Within LDA, Ga4 S3 Se5 Zn2 (space group Pm) (remark: doubtful: it includes the strain energy of another functional's geometry) is found to have an enthalpy of mixing ΔH_mix from the R3m end members ZnGa₂Se₄ and ZnGa₂S₄ of 5.351 meV/atom.
Within rev-vdW-DF2, Ga2 S2 Se2 Zn1 (space group Pm) is found to have an enthalpy of mixing ΔH_mix from the R3m end members ZnGa₂Se₄ and ZnGa₂S₄ of 8.246 meV/atom.